Computed values

According to GGA-PBEsol, monoclinic As4 Co1 Fe1 (space group P2/m, no. 10) has a spin polarisation near the Fermi level of 15.73 % and a largest spin moment on one atom of 0.270 μB.
At the r²SCAN level, In substituting for Si in Ni7Si (space group Fm-3m) (1 in 4) (remark: doubtful: the average over energy may be far from the value at the Fermi level itself, and can even change the other way) shows a spin polarisation near the Fermi level of -61.43 %.
At the rVV10 level, VSnS4 (space group P2/c) (remark: doubtful: differences from other cells or methods may come from unequal k-meshes, smearings or other settings) shows a spin polarisation near the Fermi level of 64.47 %.
At the r²SCAN level, palladium at the cobalt position (PdCo) in tetragonal Co2 Ge1 Zn1 (space group P4/mmm, no. 123) (on 1 of 16 sublattice sites) shows a spin polarisation near the Fermi level of 3.19 %, a net spin moment of the cell of 8.935 μB and a largest spin moment on one atom of 0.892 μB.
According to r²SCAN, the (11-20) trigonal Co2 Cu3 Ni1 surface (space group P3m1, no. 156) (d_slab = 4.9 Å) (remark: doubtful) has a spin polarisation near the Fermi level of -43.28 %.
At the GGA-PBEsol level, a (0001) slab of Al2 O1 Ti6 (approximately 9 Å thick, indexed in the ordered unit cell, with Zr on the outermost Ti sites) shows a spin polarisation near the Fermi level of 12.85 %.
According to r²SCAN, a neutral rubidium-site vacancy (v_Rb) in trigonal Br6 Li1 Rb2 V1 (space group P-3m1, no. 164) (periodic cell with 30 atoms) has a spin polarisation near the Fermi level of 97.99 %, a net spin moment of the cell of 5 μB and a largest spin moment on one atom of 1.669 μB.
According to r²SCAN, tetragonal Cl2 F2 K1 Ti1 (space group P4/mmm, no. 123) has a spin polarisation near the Fermi level of 99.50 % and a largest spin moment on one atom of 0.769 μB.
At the r²SCAN level, Cd substituting for Fe in cubic perovskite SrFeO3 (space group Pm-3m) (1 in 7) (remark: doubtful) shows a spin polarisation near the Fermi level of 58.66 %.
At the r²SCAN level, a neutral Co vacancy (site 1 of 2) in RhCo3Al4 (space group P4/mmm) (32-atom cell) (remark: doubtful) shows a spin polarisation near the Fermi level of 39.67 %.
According to r²SCAN, the (11-20) rhombohedral Al2 Co2 Cu3 surface (space group R3m, no. 160) (d_slab = 6.5 Å) (remark: doubtful) has a spin polarisation near the Fermi level of -29.59 %.
At the GGA-PBEsol level, trigonal Co3 Hf1 Zr2 (space group P-3m1, no. 164) (remark: doubtful) shows a spin polarisation near the Fermi level of 1.48 %.